Computed values

With LDA, we obtain for the (110) surface of SnGe (F-43m) (4.3 Å film, hydrogen-capped) a calculated direct band gap of 1.726 eV. With TPSS, we obtain for ordered Ge0.5Sn0.5O2 (Cmmm) a calculated direct band gap of 1.243 eV.